First-principles data

[Ni(OH)2(H2O)4](aq), geometry: octahedral, multiplicity: 3 by ωB97M-V/SMD//B3LYP-D4 with no outer waters -> WBI_min(Ni–OH) 0.23, largest Wiberg index between nickel and any coordinated OH⁻ 0.26, lowest Ni–O(H2O) WBI 0.12, greatest Ni–O_w Wiberg index among the water ligands 0.14